Simulation summary

At the ωB97M-V//ωB97X-D3(BJ) level, the gas-phase dissociation TaCl2(OMe)⁺ → TaCl(OMe)⁺ + Cl (remark: not checked against measurements) shows a dissociation energy at 0 K of 5.03 eV.
According to r2SCAN+rVV10, a free-standing (11-20) film of 8 cation layers cut from hexagonal (P-3m1) La2O3 (indices in the a, b, c = 3.9, 3.9, 6.1 Å setting, adsorbate-free) (remark: this method missed its lab check) has a change from the bulk in the spacing between cation layers 1 and 2 (counted from the surface, mean of both faces) of -5.3 %, a change from the bulk in the spacing between cation layers 2 and 3 (counted from the surface, mean of both faces) of 2.6 %, a change from the bulk in the spacing between cation layers 3 and 4 (counted from the surface, mean of both faces) of -0.6 % and a change from the bulk in the spacing between cation layers 4 and 5 (counted from the surface, mean of both faces) of 0.6 %.
According to rev-vdW-DF2, the reaction Mo((CH3)3CN)2(N(CH3)2)* → Mo((CH3)3CN)2* + N(CH3)2* on Si-terminated tetragonal MoSi2(112) (remark: this method missed its lab check; the barrier may be too low, as DFT didn't follow the whole path) has an activation barrier from the adsorbed reactant of 0.38 eV.
According to LAK on r2SCAN geometries, an In atom (bonded to 6 O at 2.07 to 2.34 Å) in amorphous InGaZnO4 (defect-free, quenched sample 2) (remark: such values missed their lab check, which had only other elements; a learned potential made the glass) has a quadrupole coupling C_Q of ¹¹⁵In of 194 MHz.
At the r2SCAN + Boltzmann transport with a constant mean free path level, titanium phosphide (Ti2P) in No. 189 (r²SCAN geometry) (remark: this method missed its lab check) shows an apparent carrier density from the size of the mean Hall coefficient at 295 K of 1.68 ×10²² cm⁻³ and a Hall mobility at 295 K per nm of mean free path of 1.82 cm²/(V s).
At the r²SCAN level, elemental silicon in No. 227 (sheared along [11-2] on (111) with all other stress components relaxed to a constant 2 GPa hydrostatic tension, stress and strain in excess of their hydrostatic values) shows a true shear stress (at 42% shear strain) of 9.51 GPa and a true shear stress (at 45.5% shear strain) of 9.35 GPa.
According to ωB97M-V//ωB97X-D3(BJ), the gas-phase dissociation W(OMe)4⁺ → W(OMe)3⁺ + OCH3 (remark: not checked against measurements) has a dissociation energy at 0 K of 3.32 eV.
According to transition-state theory on HSE06-D3(BJ)//r2SCAN+rVV10 with a ωB97M-V cluster correction, the etch step (*Ge)GeF3 + HF(g) → *GeH + GeF4(g) (HF breaking the last Ge-Ge back bond; once the site has reacted with 2 HF) on Ge(111), with one H on each top Ge atom (1.25 nm² cell) (remark: r2SCAN+rVV10 missed its lab check on barriers; a barrierless path may exist; other bonds change too) has a log10 of the rate of crossing the barrier in s⁻¹ (from the gas at 1 Torr, per free site, 25 °C) of -29.4, a log10 of the rate of crossing the barrier in s⁻¹ (from the gas at 1 Torr, per free site, 250 °C) of -15.6, a log10 of the rate of crossing the barrier in s⁻¹ (from the gas at 1 Torr, per free site, 600 °C) of -8.2, a log10 of the rate constant of crossing the barrier in s⁻¹ (from the adsorbed state, 25 °C) of -25.6, a log10 of the rate constant of crossing the barrier in s⁻¹ (from the adsorbed state, 250 °C) of -9.6 and a log10 of the rate constant of crossing the barrier in s⁻¹ (from the adsorbed state, 600 °C) of -1.0.
At the ωB97M-V//ωB97X-D3(BJ) level, the electron-impact fragmentation of RuF3Cl gas into the cation RuF3⁺ and the atomic anion Cl⁻ (remark: not checked against measurements; a ground state's spin is unsure) shows a thermochemical threshold energy at 0 K of 9.33 eV.
At the PBEsol (partly with r2SCAN force constants) + T-matrix and Boltzmann transport level, In_Ga in zinc-blende gallium monophosphide (electrically neutral) (remark: the same calculation in r2SCAN missed its lab check) shows a threshold defect concentration (lowering the lattice thermal conductivity at 300 K by 10%) of 4e+18 cm⁻³ and a threshold defect concentration (lowering the lattice thermal conductivity at 300 K by 50%) of 1e+20 cm⁻³.
At the r²SCAN level, IrAl (CsCl prototype), Σ3 (112)[1-10] symmetric tilt grain boundary, Cu on Ir site (replacing Ir at the most compressed boundary site, coverage of one solute atom per 0.88 nm²) (remark: not checked against measurements) shows a segregation energy from a substitutional site in bulk IrAl (negative if bound) of 0.03 eV.
According to r2SCAN-D4//PBE0-D3(BJ), the gas-phase reaction MoCl4(PMe3)2 → MoCl4(PMe3) + PMe3 (remark: this method missed its lab check) has a bond dissociation enthalpy at 298 K of 124.9 kJ/mol.
According to r²SCAN, Sb substituting for Si at the Σ3 (112)[1-10] symmetric tilt grain boundary in fluorite CoSi2 (one solute atom per 1.04 nm²) (remark: not checked against measurements; the fracture surfaces are metastable) has a Rice-Wang change in the work of separation per solute atom (negative if embrittling) (solute left where the cleavage finds it) of -1.55 eV, a change in the work of separation per area (solute left where the cleavage finds it) of -0.24 J/m² and a free-surface segregation energy from a substitutional site in bulk CoSi2 (negative if bound) (solute left where the cleavage finds it) of -2.23 eV.
At the ωB97M-V//ωB97X-D3(BJ) level, gaseous RuH2(CO)2 (name: dicarbonyldihydridoruthenium) shows a Ru 4d share of the orbital emptied by vertical ionization of 99 % and a root-mean-square radius of the orbital emptied by vertical ionization of 1.1 Å.
According to DD-RSH-CAM, Ti_Hf in baddeleyite-type hafnium(IV) oxide (remark: this charge state isn't settled) has a distance from the Ti atom to its nearest neighbour, O (charge +2) of 1.89 Å, a displacement of the Ti atom from the lattice site (charge +2) of 0.26 Å, a distance from the Ti atom to its nearest neighbour, O (charge 0) of 1.87 Å, a displacement of the Ti atom from the lattice site (charge 0) of 0.10 Å, a distance from the Ti atom to its nearest neighbour, O (charge -1) of 2.02 Å and a displacement of the Ti atom from the lattice site (charge -1) of 0.06 Å.
At the RPBE + transition-state theory with r2SCAN vibrations level, V_Si in nickel monosilicide in No. 62 (remark: the same calculation in r2SCAN missed its lab check on diffusion in compounds) shows a log10 of the defect's own diffusion coefficient in cm²/s at 300 °C (along c) of -13.4.
At the HSE06 on r2SCAN+rVV10 geometries level, orthorhombic Pca2_1 ZrO2 with Al and Ti on 12.5% and 6.25% of the cation sites and compensating V_O on 3.12% of the O sites (0 GPa, Zr26Al4Ti2O62 quasirandom supercell, single configuration) (remark: not checked against measurements) shows a calculated band gap (counting any defect levels) of 4.46 eV.
According to transition-state theory on ωB97M-V//r2SCAN+rVV10, the reaction [C2H3O2]* + MoOF4 → F* + [C2H3O2]MoOF3 at a full inhibitor layer of acetic acid (bound by AcOH + OH* → C2H3O2* + H2O; 3.4 per nm²) on a-SiO2 with an OH site density of 4.1 sites/nm² (cell footprint 1.45 nm², gas pressure set to 10 Pa) (remark: not checked against measurements; from a constrained structure, not a true saddle; one patch of a glass that a learned potential made; the slab has a lower form; with estimated vibrations) has a log10 of the net rate per site in s⁻¹, ignoring competing reactions (250 °C) of 3.0, a log10 of the net rate per site in s⁻¹, ignoring competing reactions (400 °C) of 2.2 and a log10 of the net rate per site in s⁻¹, ignoring competing reactions (550 °C) of 1.7.
According to rev-vdW-DF2, Al(C2H5)I2 adsorbed on Al3Sc(111) exposing both Al and Sc atoms (remark: some starts fell apart, so it may be short-lived) has a longest Al-I bond length within the adsorbate of 2.83 Å.
At the r²SCAN level, an In atom (bonded to 5 O; 3.61 Å from the defect) at interstitial H (charge +1; as a hydroxyl; nearest metals Ga at 2.5 Å, Zn at 2.6 Å, In at 2.7 Å, In at 2.9 Å and In at 3.1 Å) in amorphous In-Ga-Zn oxide (In:Ga:Zn = 3:1:1) (remark: such values missed their lab check, which had only other elements; a learned potential made the glass) shows a quadrupole coupling C_Q of ¹¹⁵In of 186 MHz and a field-gradient asymmetry η of 0.84.
According to r2SCAN ΔSCF on r2SCAN+rVV10 geometries, a C atom (bonded to 3 H and N; C-N 1.50 Å; one of 4 alike) of intact adsorbed SiH(NMe2)3 on AlN(10-10) (clean surface) (1.08 nm⁻² coverage) (remark: not checked against measurements; at best metastable, as a reacted form is lower) has a core-level C 1s binding-energy shift (relative to C bonded to 3 H and N in gaseous SiH(NMe2)3) of 0.31 eV, an initial-state part of the C 1s shift (relative to C bonded to 3 H and N in gaseous SiH(NMe2)3) of 1.78 eV and a final-state (screening) part of the C 1s shift (relative to C bonded to 3 H and N in gaseous SiH(NMe2)3) of -1.47 eV.
At the r2SCAN+rVV10 level, a free-standing (112) film of 6 cation layers cut from tetragonal (P42/nmc) ZrO2 (indexed on a 3.6 × 3.6 × 5.2 Å cell, bare, held to its symmetry) (remark: not checked against measurements; keeps its phase only while its symmetry is held; the k-mesh can miss a band edge) shows an ionisation energy (mean of both faces) of 5.55 eV, an electron affinity (mean of both faces) of 1.62 eV and a calculated band gap (counting any surface states) of 3.93 eV.
According to HSE06 on r2SCAN+rVV10 geometries, polar orthorhombic (Pca21) HfO2 with Si on 6.25% of the cation sites and uncompensated vacancies on 3.12% of the O sites (stress-free, one quasi-random Hf30Si2O62 cell, uniform polarization reversal through the tetragonal structure) (remark: the tetragonal structure is distorted) has a calculated band gap (at the transition state) of 2.57 eV.
According to a collision-limit estimate on r2SCAN-D4//PBE0-D3(BJ) with Lindemann falloff, the gas-phase reaction Ru(CH3)Cp(CO)2 → Ru(CH3)(CO)2 + Cp (remark: not checked against measurements) has a log10 of an upper bound on the rate constant in s⁻¹ (300 °C, in 100 Pa of N2) of -15.0.